Computed values

Pt$_5$Ag$_3$ in C2/m
functional: r²SCAN
bandgap calculated with spin–orbit coupling (SOC): 0.00 eV

CaAgMgF$_6$ in P4$_2$nm
functional: r²SCAN
mass density: 3.87 g/cm3

TiRuPtGa in I-4m2
functional: r²SCAN
density of states at the Fermi energy: 0.26 per eV per atom

Y$_3$Rh$_4$B$_4$C$_3$ in I4/mmm
functional: r²SCAN
reflectivity at 450 nm: 47 %
reflectivity at 550 nm: 47 %
reflectivity at 633 nm: 48 %
reflectivity at 650 nm: 49 %

C$_{30}$H$_{26}$N$_{12}$S$_2$ in P-1
functional: r2SCAN+rVV10
average Bader volume of C: 9.2 Å3
average Bader volume of H: 5.8 Å3
average Bader volume of N: 17.3 Å3
average Bader volume of S: 30.5 Å3

C$_{16}$H$_{24}$CoN$_6$O$_{12}$ in P-1
functional: r2SCAN+rVV10
average Bader charge of N: -1.31 e
average Bader charge of H: 0.26 e
average Bader charge of Co: 1.43 e
average Bader charge of C: 0.95 e
average Bader charge of O: -1.25 e

SrPt$_2$Zn$_2$ in I4/mmm
functional: r²SCAN
interband contribution to ε$_2$ at 0.5 eV: 50
interband contribution to ε$_2$ at 0.75 eV: 56
interband contribution to ε$_2$ at 1 eV: 54
interband contribution to ε$_2$ at 1.25 eV: 52
interband contribution to ε$_2$ at 1.5 eV: 32
interband contribution to ε$_2$ at 2 eV: 13

RbKAgH$_3$ in P2$_1$/m
functional: r²SCAN
4p orbital population per Rb atom (occupied states): 6.0
DOS-weighted average of E − E$_{VBM}$ over occupied Rb 4p states: -10.37 eV
3p orbital population per K atom (occupied states): 6.0
DOS-weighted average of E − E$_{VBM}$ over occupied K 3p states: -12.88 eV
4d orbital population per Ag atom (occupied states): 9.8
DOS-weighted average of E − E$_{VBM}$ over occupied Ag 4d states: -2.75 eV

MgCr$_3$O(PO$_4$)$_3$ in P2$_1$/m
functional: r2SCAN+U
mass density: 3.49 g/cm3

YAcGeO$_5$ in C2/c
functional: r2SCAN with spin–orbit coupling
r2SCAN band gap with spin-orbit coupling: 3.93 eV

Y$_2$Fe$_3$Ge$_4$ in Cmce
functional: r²SCAN
theoretical band gap: 0.00 eV

RbTi$_2$Br$_8$ in P-1
functional: HSE
max abs(m) in Ti atomic spheres: 0.79 μ_B

Nb2Al3 in Fdd2
functional: r²SCAN
unscreened Drude plasma frequency ħω_p: 3.32 eV
lowest principal unscreened plasma frequency: 3.18 eV
ħω of the lowest plasmon: 18.03 eV
fraction of incident sunlight absorbed by an opaque specimen: 47 %
daylight transmittance of a 10 nm film: 24 %
width of the photon-energy range with hyperbolic dispersion: 0.00 eV

TaVS in P2$_1$/c
functional: r²SCAN
reflectivity at 450 nm: 55 %
reflectivity at 550 nm: 55 %
reflectivity at 633 nm: 54 %
reflectivity at 650 nm: 54 %

Mn$_2$Ni$_3$Si in P6$_3$/mmc
functional: r²SCAN
distance between the nearest nickel and silicon atoms: 2.30 Å
distance between the nearest manganese and nickel atoms: 2.66 Å

Na3Ac2(BO3)3 in Amm2
functional: r2SCAN shifted to the HSE06 gap
long-wavelength index of refraction: 1.68
optical dielectric constant: 2.82
real refractive index (589 nm): 1.70
birefringence in the long-wavelength limit: 0.014
birefringence value (Δn) at λ = 589 nm: 0.014
V$_d$: 59

TlBa$_2$BiO$_6$ in C2/m
functional: HSE
theoretical band gap: 0.54 eV

C15H12N2O4S in P-1
functional: r2SCAN+rVV10
energy separation ΔE to the next valence band: 0.11 eV

Mg$_2$AgIn in Pmm2
functional: r²SCAN
interband contribution to ε$_2$ at 3 eV: 9.8
interband contribution to ε$_2$ at 5 eV: 1.6

BaHfBi$_2$ in R-3m
functional: r2SCAN+rVV10
optical absorption per unit volume of a small spherical particle in water between 400 and 700 nm: 15 μm²/μm³
optical absorption per unit volume of a small spherical particle in water between 700 and 1350 nm: 5.5 μm²/μm³

Y3NpPu2N6 in C2/m
functional: r²SCAN
orbital-resolved DOS at E$_F$ for Y 4d (eV⁻¹ per Y atom): 0.077
orbital-resolved DOS at E$_F$ for Np 6d (eV⁻¹ per Np atom): 0.15
orbital-resolved DOS at E$_F$ for Np 5f (eV⁻¹ per Np atom): 0.14
orbital-resolved DOS at E$_F$ for Pu 6d (eV⁻¹ per Pu atom): 0.066
orbital-resolved DOS at E$_F$ for Pu 5f (eV⁻¹ per Pu atom): 0.82
orbital-resolved DOS at E$_F$ for N 2p (eV⁻¹ per N atom): 0.015

V3SiN in Cmcm
functional: r²SCAN
lightness (L*): 82
CIE a*: 1
CIELAB b* (+ yellow, − blue): 8
C* value in CIELAB color space: 8

CaIr2GaP in P4/nmm
functional: r²SCAN
ΔH$_f$: -0.86 eV atom⁻¹

dimolybdenum nitride in R-3m
functional: r²SCAN
lightness (L*): 76
CIE a*: 3
CIELAB b* (+ yellow, − blue): -3
C* value in CIELAB color space: 5